Q: What does PBEsol give for the (110) surface of CsCl-type VMn (film thickness 8.1 Å) (remark: doubtful)?
A: The density of states within about 0.2 eV of the Fermi energy is 1.129 states/eV per atom.

Task: estimate the PBE result for the (010) surface of ScTaPt2 (space group Amm2) (8.7 Å film).
Answer: density of states within about 0.2 eV of the Fermi energy 0.453 states/eV per atom